DFT results

We ran GW (G0W0@r2SCAN) on CoAsTe (P2_13) and found that its calculated band gap is 0.95 eV.